Simulation summary

CdNi2O4 [I41/a] by PET-OMat-S (machine-learned potential) -> shear modulus (Hill average) 38.78 GPa, Young's modulus (Hill average) 105.7 GPa, energy relative to the Fd-3m structure -5.86 meV/atom